compound, space group, functional, remark, transverse sound velocity vt of the polycrystalline aggregate [km s⁻¹], Debye temperature (elastic) [K]
Zr2MnIn, P4/mmm, DFT (r2SCAN), -, 2.472, 308.8
AgSn2Sb, Imma, PET-MAD-S 1.6 (machine-learned potential), -, 1.509, 170.2
EuMgAl3, I-4m2, DFT-PBEsol, -, 3.166, 373.3
LaGe, Cmcm, DFT-PBEsol, -, 2.406, 268.8
WMoCo, Imm2, DFT-PBEsol, -, 1.883, 264.7
CsTlAg2Br4, I222, DFT-PBEsol, -, 0.786, 81.32
LuSiO, R-3m, DFT-PBEsol, -, 3.079, 403.9
V2FeIr9, P4/mmm, DFT (r2SCAN), not the ground state, 3.329, 457.8
KAlTe2, I4/mcm, hybrid DFT (HSE06), -, 1.718, 177.1
AuCu2GeTe4, Ama2, SevenNet-0 (machine-learned potential), -, 1.028, 114.3
AlB4N5, I-4, DFT-PBEsol, -, 8.777, 1529
NaLi2AgI4, Aem2, PET-MAD-S 1.6+D3(BJ) (machine-learned potential), -, 0.843, 87.47